DFT results

[r2SCAN] Cd3PCl3 (Pm): mean distance between the phosphorus site and the 4 closest atoms = 2.462 Å
[r2SCAN] monoclinic In3AlN2P2 (Cm): mean distance between the phosphorus site and the 4 closest atoms = 2.443 Å
[r2SCAN] monoclinic In2Ga2P3Sb (Cm): mean distance between the phosphorus site and the 4 closest atoms = 2.494 Å
[HSE06+D3] monoclinic C4H9PO4S (Pc): mean distance between the phosphorus site and the 4 closest atoms = 1.405 Å